{"compound": "GaSb (F-43m) with O on 6.25% of the Sb sites (1.1×10²¹ cm⁻³)", "system": "periodic array of neutral dopants, at the undoped r2SCAN+rVV10 lattice, site symmetry 3m, no spin-orbit coupling", "method": "LAK on r2SCAN geometries", "remark": "not checked against measurements; another form is close in energy, and other methods may prefer it; its carriers are neither clearly free nor bound", "energy of the conduction valley at L relative to the band edge (undoped host) [eV]": 0.132, "energy of the conduction valley at 0.81 of the way from Γ to X relative to the band edge (undoped host) [eV]": 0.467}
{"compound": "bulk AlSb (F-43m) in which 3.12% of the aluminum sites are occupied by germanium (impurity density 5.4×10²⁰ cm⁻³)", "system": "without spin-orbit coupling, r2SCAN+rVV10 cell size and shape kept as before doping, periodically spaced neutral dopants", "method": "TASK on r2SCAN geometries", "remark": "not checked against measurements", "energy of the conduction valley at L relative to the band edge (undoped host) [eV]": 0.373, "energy of the conduction valley at Γ relative to the band edge (undoped host) [eV]": 0.956, "change on doping in the energy of the conduction valley at Γ relative to the band edge [eV]": -0.101}
{"compound": "bulk GaSb (F-43m) in which 1.56% of the antimony sites are occupied by sulfur (impurity density 2.7×10²⁰ cm⁻³)", "system": "without spin-orbit coupling, r2SCAN+rVV10 cell size and shape kept as before doping, periodically spaced neutral dopants", "method": "LAK on r2SCAN geometries", "remark": "not checked against measurements", "energy of the conduction valley at L relative to the band edge (undoped host) [eV]": 0.129, "energy of the conduction valley at 0.81 of the way from Γ to X relative to the band edge (undoped host) [eV]": 0.464}
{"compound": "bulk GaAs (F-43m) in which 3.12% of the gallium sites are occupied by titanium (impurity density 6.9×10²⁰ cm⁻³)", "system": "periodic doping, neutral charge state, lattice vectors held at pristine r2SCAN values, -42m symmetry at the dopant, SOC off", "method": "r2SCAN", "remark": "not checked against measurements; another form is close in energy, and other methods may prefer it", "energy of the conduction valley at L relative to the band edge (undoped host) [eV]": 0.409, "change on doping in the energy of the conduction valley at L relative to the band edge [eV]": -0.024}